Compound; Space group; Case; Method; Remark; Result
amorphous HfO2 film on amorphous SiO2; -; "Hf atom (bonded to 2 H at 1.88 to 1.92 Å and 5 O at 2.01 to 2.33 Å; bonded to the added H; 1.4 Å into the amorphous HfO2 from the interface) at an O vacancy with added 2 H (charge -2; 1.1 Å into the amorphous HfO2 from the interface) in a stack"; r²SCAN ΔSCF on HSE06 geometries; "atoms' shifts narrowly missed their lab check; one small model of the interface; the frozen core made Hf's shifts 21% too large in test molecules"; ΔEB(Hf 4f) referenced to the average line position inside the a-HfO2 layer without the defect -1.66 eV
interface model of orthorhombic Hf0.5Zr0.5O2(100) on a-SiO2; -; "Hf atom (bonded to 6 O at 2.04 to 2.21 Å; 2.1 Å from the defect's centre; 4.0 Å into the orthorhombic Hf0.5Zr0.5O2 from the interface) at an O vacancy (charge 0; 4.5 Å into the orthorhombic Hf0.5Zr0.5O2 from the interface) in a stack"; r²SCAN ΔSCF on HSE06 geometries; "atoms' shifts narrowly missed their lab check; one small model of the interface; the alloy is an ordered stand-in; the frozen core made Hf's shifts 21% too large in test molecules"; ΔEB(Hf 4f) relative to the mean defect-free o-Hf0.5Zr0.5O2 line -0.63 eV
amorphous HfO2 film on amorphous In3GaZn2O8; -; "Hf atom (bonded to 7 O at 2.03 to 2.30 Å; bonded to the added O; 3.2 Å into the amorphous HfO2 from the interface) at interstitial O (charge -2; 2.7 Å into the amorphous HfO2 from the interface) in a stack"; r²SCAN ΔSCF on HSE06 geometries; "atoms' shifts narrowly missed their lab check; one small model of the interface; includes a wider rearrangement of the stack; atoms move off their sites; the frozen core made Hf's shifts 21% too large in test molecules"; ΔEB(Hf 4f) referenced to the average line position inside the a-HfO2 layer without the defect -0.21 eV
monolayer WS2 capped with amorphous HfO2; -; "Hf atom (bonded to 5 O at 1.92 to 2.17 Å; 2.3 Å from the defect's centre; 6.7 Å into the amorphous HfO2 from the interface) at an O vacancy (charge 0; 5.2 Å into the amorphous HfO2 from the interface) in a stack"; HSE06 ΔSCF on HSE06+D3(BJ) geometries; "atoms' shifts narrowly missed their lab check; one small model of the interface; the frozen core made Hf's shifts 21% too large in test molecules"; ΔEB(Hf 4f) relative to the same atom in the defect-free system -0.60 eV
beta-silicon nitride; -; Hf dopant on a Si site paired with a Ge dopant on a Si site, charge -2, atom: Hf with 6 N at 1.92 to 2.71 Å, part of the defect; HSE06 ΔSCF on r²SCAN geometries; "such values missed their lab check, which had only other elements; the frozen core may make Hf's shifts 10 to 20% too large"; Hf 4f XPS chemical shift vs. Hf on the Si site (q = 0) -1.12 eV
amorphous HfO2 on amorphous InGaZn4O7; -; "Hf atom (bonded to 7 O at 2.01 to 2.71 Å; 2.7 Å from the defect's centre; 3.9 Å into the amorphous HfO2 from the interface) at interstitial H (charge +1; 1.8 Å into the amorphous HfO2 from the interface) in a stack"; r²SCAN ΔSCF on HSE06 geometries; "atoms' shifts narrowly missed their lab check; one small model of the interface; the frozen core made Hf's shifts 21% too large in test molecules"; ΔEB(Hf 4f) relative to the same atom in the defect-free system 0.53 eV
orthorhombic Hf0.5Zr0.5O2 between TiN(111) electrodes with 5.6 more O per nm²; -; "Hf atom (bonded to 6 O at 2.01 to 2.31 Å and 1 F at 2.08 Å; bonded to the added F; 2.7 Å into the orthorhombic Hf0.5Zr0.5O2 from the electrode's outer plane that the polarization points towards) at F on O's site (3.8 Å into the orthorhombic Hf0.5Zr0.5O2 from the electrode's outer plane that the polarization points towards) in a stack"; PBEsol ΔSCF on r²SCAN geometries; "atoms' shifts narrowly missed their lab check; one small model of the interface; the oxide has a head-to-head domain wall; without the defect, a final state screened by an electron from the metal, up to 1 eV under the poorly screened one; a final state screened by an electron from the metal, up to 1 eV under the poorly screened one; the frozen core made Hf's shifts 21% too large in test molecules"; "ΔEB(Hf 4f) relative to the same atom in the defect-free system -0.03 eV; Hf 4f binding-energy shift excluding final-state screening, vs. the same atom with no defect 0.28 eV; screening part of the defect-induced Hf 4f core-level shift (same atom, with vs. without the defect) -0.31 eV"
HfO2/Si(001) stack; -; "Hf atom (bonded to 7 O at 2.03 to 2.35 Å; 2.8 Å from the defect's centre; 3.1 Å into the amorphous HfO2 from the interface) at an O vacancy with added H (charge +1; 1.7 Å into the amorphous HfO2 from the interface) in a stack"; HSE06 ΔSCF; "atoms' shifts narrowly missed their lab check; one small model of the interface; atoms move off their sites; the passivant doesn't stay bonded at the defect; the frozen core made Hf's shifts 21% too large in test molecules"; ΔEB(Hf 4f) referenced to the average line position inside the a-HfO2 layer without the defect 0.31 eV
Pt(111)/amorphous HfO2/Pt(111) stack; -; "Hf atom (bonded to 6 O at 2.04 to 2.50 Å and 1 N at 2.22 Å; bonded to the added N; 3.0 Å into the amorphous HfO2 from the electrode's outer plane) at interstitial N (0.9 Å outside the electrode's outer plane) in a stack"; r²SCAN ΔSCF; "atoms' shifts narrowly missed their lab check; one small model of the interface; the stack has a lower, rebuilt form; the frozen core made Hf's shifts 21% too large in test molecules"; ΔEB(Hf 4f) relative to the same atom in the defect-free system -0.29 eV
ordered Hf0.5Zr0.5O2; Pc; Sr dopant on a Hf site paired with a C dopant on an O site, polar orthorhombic phase, Hf and Zr in alternate (001) planes, charge -2, on the O site with 2 Hf at 2.12 to 2.24 Å and 2 Zr at 2.15 to 2.26 Å, atom: Hf with 6 O at 2.03 to 2.27 Å and 1 C at 2.11 Å, 2.1 Å from the defect; r²SCAN ΔSCF; "such values missed their lab check, which had only other elements; the frozen core may make Hf's shifts 10 to 20% too large"; "Hf 4f XPS chemical shift relative to the defect-free host -1.21 eV; initial-state contribution to the Hf 4f core-level shift relative to the perfect crystal -0.96 eV; core-hole screening component of the hafnium 4f XPS chemical shift vs. the defect-free crystal -0.25 eV"
amorphous HfO2 film on amorphous InGaZnO4; -; "Hf atom (bonded to 5 O at 1.98 to 2.17 Å and 1 F at 2.72 Å; bonded to the added F; 0.9 Å into the amorphous HfO2 from the interface) at an O vacancy with added F (charge +1; 0.9 Å into the amorphous InGaZnO4 from the interface) in a stack"; PBEsol ΔSCF on HSE06 geometries; "atoms' shifts narrowly missed their lab check; one small model of the interface; includes a wider rearrangement of the stack; the frozen core made Hf's shifts 21% too large in test molecules"; "ΔEB(Hf 4f) relative to the same atom in the defect-free system -0.29 eV; Hf 4f binding-energy shift excluding final-state screening, vs. the same atom with no defect -0.39 eV; screening part of the defect-induced Hf 4f core-level shift (same atom, with vs. without the defect) 0.10 eV"
HfO2/SiO2 bilayer on (110) silicon; -; "Hf atom (bonded to 6 O at 2.03 to 2.27 Å; 2.2 Å from the defect's centre; 3.2 Å into the amorphous HfO2 from the SiO2/HfO2 interface nearest the channel's upper face) at an O vacancy (charge +2; 2.9 Å into the amorphous HfO2 from the SiO2/HfO2 interface nearest the channel's upper face) in a stack"; r²SCAN ΔSCF on HSE06 geometries; "atoms' shifts narrowly missed their lab check; one small model of the interface; atoms move off their sites; the defect has rebonded away from its first site; a final state kept from drawing electrons into an empty level; the frozen core made Hf's shifts 21% too large in test molecules"; ΔEB(Hf 4f) referenced to the average line position inside the a-HfO2 layer without the defect 0.60 eV
amorphous HfO2 film on amorphous In2O3; -; "Hf atom (bonded to 6 O at 2.00 to 2.20 Å; 3.0 Å from the defect's centre; 0.5 Å into the amorphous HfO2 from the interface) at an O vacancy with added N (charge +5; 0.4 Å into the amorphous In2O3 from the interface) in a stack"; PBEsol ΔSCF on HSE06 geometries; "atoms' shifts narrowly missed their lab check; one small model of the interface; includes a wider rearrangement of the stack; an unsure alignment; atoms move off their sites; the passivant doesn't stay bonded at the defect; a lower structure may be missing; the frozen core made Hf's shifts 21% too large in test molecules"; "ΔEB(Hf 4f) referenced to the average line position inside the a-HfO2 layer without the defect 0.01 eV; Hf 4f binding energy shift due to initial-state effects, relative to the line averaged over the interior of the amorphous HfO2 before the defect is introduced 0.07 eV; final-state shift ΔEFS(Hf 4f) vs. the mean line inside a-HfO2 without the defect -0.06 eV"
hexagonal La2O3; P-3m1; Hf on La's site next to interstitial O, charge -1, atom: Hf with 5 O at 1.95 to 2.20 Å, part of the defect; HSE06 ΔSCF on r²SCAN geometries; "such values missed their lab check, which had only other elements; the frozen core may make Hf's shifts 10 to 20% too large"; Hf 4f XPS chemical shift vs. Hf on the La site (q = +1) -0.76 eV
amorphous HfO2 on amorphous Al2O3; -; "Hf atom (bonded to 6 O at 2.02 to 2.41 Å; 2.2 Å from the defect's centre; 3.6 Å into the amorphous HfO2 from the interface) at an O vacancy (charge 0; 5.1 Å into the amorphous HfO2 from the interface) in a stack"; PBEsol ΔSCF on HSE06 geometries; "atoms' shifts narrowly missed their lab check; one small model of the interface; the frozen core made Hf's shifts 21% too large in test molecules"; "ΔEB(Hf 4f) relative to the same atom in the defect-free system -0.35 eV; Hf 4f binding-energy shift excluding final-state screening, vs. the same atom with no defect -0.02 eV; screening part of the defect-induced Hf 4f core-level shift (same atom, with vs. without the defect) -0.33 eV"
Ti3AlC(001)/amorphous HfO2/Ti3AlC(001); -; "Hf atom (bonded to 7 O at 2.02 to 2.55 Å and 1 Cl at 2.63 Å; bonded to the added Cl; 3.1 Å into the amorphous HfO2 from the electrode's outer plane) at Cl on O's site (1.9 Å into the amorphous HfO2 from the electrode's outer plane) in a stack"; LAK ΔSCF on r²SCAN geometries; "atoms' shifts narrowly missed their lab check; one small model of the interface; the stack's own moments are left out; without the defect, a final state screened by an electron from the metal, up to 1 eV under the poorly screened one; a final state screened by an electron from the metal, up to 1 eV under the poorly screened one; the frozen core made Hf's shifts 21% too large in test molecules"; ΔEB(Hf 4f) relative to the same atom in the defect-free system 0.22 eV